Calculated properties

r²SCAN+D3(BJ) predicts that Ga4Se3S (Pmc2_1) has a lattice parameter a of 3.712 angstrom, a cell parameter along the b axis of 6.426 angstrom and a c-axis lattice parameter of 16.01 angstrom.

DFT-r2SCAN predicts that the (100) surface of V2In (I4/mmm) (6.3 Å thick layer) has a work function Φ of 3.60 eV.

DFT-r2SCAN gives CaZrAs2O8 (C2/m) a conduction-band effective mass of 0.88 m_e.

DFT-HSE06 predicts that iron substituting for cobalt in Co2Pt3 (I4/mmm) (1 out of 10) has a D(E) averaged from about 0.4 eV below to about 0.4 eV above EF of 0.320 states/eV per atom, a spin polarization near the Fermi level of -28.93 %, a total magnetization of the cell of 28.02 μB and a largest on-site spin moment of 3.655 μB.

DFT-r2SCAN predicts that RbGaCr2O8 (C2/m) has a lattice parameter a of 8.587 angstrom, a cell parameter along the b axis of 5.442 angstrom and a c-axis lattice parameter of 8.037 angstrom.

HLE16 predicts that a (001) film of CuBiO3 (about 13 Å thick (on the ordered crystal's own axes), with Sb for the outermost Bi) has a conduction band minimum below the vacuum level of 7.28 eV.

DFT-r2SCAN gives a neutral hafnium self-interstitial in Hf3Si2 (P4/mbm) (30-atom supercell) a maximum host-atom displacement of 1.182 angstrom.

DFT-PBEsol gives a slab model of the (100) surface of CaAu2Si2 (around 11 angstroms thick, outermost gold swapped out for copper) a work function Φ of 4.17 eV.